First-principles data

a fit to the RPA's screening (on r2SCAN's bands) predicts that cubic Ca3PCl3 (Pm-3m, #221) has an inverse screening radius of 1.23 Å⁻¹.
a fit to the RPA's screening (on r2SCAN's bands) gives hexagonal ordered Na2.5Li0.5Sb (P-6m2, #187) an inverse screening radius of 0.98 Å⁻¹.